Cs3CoBr5 (I4/mcm), spins ferromagnetic
functional: DFT (PBEsol)
max. atomic spin moment m_s: 2.408 Bohr magnetons

Pb2SnNbO6 (P4/mmm), at 15 GPa
functional: PET-OMat-S (machine-learned potential)
volume per atom: 13.0 Å^3/atom

Li16Hf6Fe7 (Fm-3m)
functional: DFT (PBE)
formation enthalpy: 0.42 eV atom⁻¹

AlMn (Pm-3m)
functional: RPBE
remark: not the ground state
max. atomic spin moment m_s: 2.880 Bohr magnetons
experimental value: AlMn (τ, P4/mmm): ordered moment = 1.94 μB (for Mn)

KY2AgO4 (C2/m), -1.6% biaxial strain in the (010) plane
functional: DFT (PBEsol)
distance from silver to the furthest atom in its first coordination sphere: 2.645 Å
out-of-plane strain normal to (010): 1.033 %

In8P7As (R3), -3.6% uniaxial strain along [0001]
functional: PBE+D3
volume per atom: 23.8 Å^3/atom

In2NbSbO8 (Cm)
functional: MACE-MPA-0 (machine-learned potential)
volume per atom: 14.8 Å^3/atom

chalcopyrite AgAlSe2 (I-42d), +3% biaxial strain in the (110) plane, other dimensions held
functional: DFT (PBE)
total energy per atom referenced to zero strain: 15.61 meV/atom
⟨σ_∥⟩ (tension positive): 3.110 GPa

NbOCl3 (P-421m), +3.6% uniaxial strain along [100]
functional: r2SCAN+D3(BJ)
total energy per atom referenced to zero strain: 0.718 meV/atom
tension-positive uniaxial stress: 0.380 GPa

FeCo3S8 (R-3)
functional: MACE-MPA-0 (machine-learned potential)
volume per atom: 13.4 Å^3/atom

HfV3Mn12 (Pmm2)
functional: DFT (PBE)
max. atomic spin moment m_s: 2.230 Bohr magnetons

antifluorite rubidium selenide (Fm-3m), +2.4% biaxial strain in the (110) plane, other dimensions held
functional: r2SCAN+D3(BJ)-ATM
remark: without LO-TO splitting
highest Γ-point phonon frequency: 98 cm⁻¹

MnFePt2 (Pmmm)
functional: DFT (PBEsol)
electronic density of states near the Fermi level (within about 0.4 eV): 0.670 states/eV per atom
max. atomic spin moment m_s: 3.560 Bohr magnetons

HfNbN2 (Imma), at 2.5 GPa
functional: DFT (PBEsol)
calculated band gap: 0.00 eV

LiO4I (I41/a)
functional: r2SCAN meta-GGA
remark: doubtful
orientationally averaged effective hole mass (harmonic average): 2.721 m0

Ga2NSb (P3m1)
functional: DFT-LDA
remark: doubtful: it includes the strain energy of another functional's geometry
formation enthalpy: -0.17 eV atom⁻¹